First-principles data

SrCd$_{2}$Si$_{2}$ (strontium cadmium silicide) (P-3m1) / PW91 / volume 25.8 Å³/atom